Calculated properties

r²SCAN predicts that Mo substituting for Zn in kesterite Cu2ZnGeS4 [I-4] (1 in 4) has a lattice parameter along the a axis of 5.307 Å, a unit-cell parameter c of 10.60 Å, an avg. dopant–NN distance (4 neighbors) of 2.302 Å and a change in cell volume per atom of 0.653 %.
r²SCAN predicts that MgCd2Hg4Te7 [Cm] has a lattice parameter along the a axis of 20.16 Å, a unit cell dimension b of 4.643 Å and a unit-cell parameter c of 11.34 Å.
r²SCAN predicts that trigonal VTaC2 [P3] has a lattice parameter along the a axis of 5.180 Å and a unit-cell parameter c of 5.808 Å.
r²SCAN predicts that N on the C site (N_C) in hexagonal TiTaAlC [P-6m2] (1 in every 8 substituted) has a lattice parameter along the a axis of 3.048 Å, a unit-cell parameter c of 13.85 Å, an avg. dopant–NN distance (6 neighbors) of 2.134 Å and a change in cell volume per atom of -0.539 %.
rVV10 gives rhombohedral LaHCl2 [R3m] a lattice parameter along the a axis of 4.071 Å and a unit-cell parameter c of 19.02 Å.
r2SCAN+rVV10 gives orthorhombic W2MoReS8 [Imm2] a lattice parameter along the a axis of 3.162 Å, a unit cell dimension b of 24.88 Å and a unit-cell parameter c of 5.506 Å.
r²SCAN gives Cl on the N site (Cl_N) (site 1 of 3) in trigonal HfZrCN [P3m1] (1 in every 9 substituted) a lattice parameter along the a axis of 3.302 Å, a unit-cell parameter c of 16.14 Å, an avg. dopant–NN distance (6 neighbors) of 2.597 Å and a change in cell volume per atom of 2.904 %.
r²SCAN predicts that hexagonal BaSrO2 [P-6m2] has a lattice parameter along the a axis of 3.667 Å, a unit-cell parameter c of 6.433 Å, a mass density of 5.696 g/cc, an average nearest-neighbour interatomic distance of 2.637 Å and an average distance from Sr to its 6 nearest neighbors of 2.614 Å.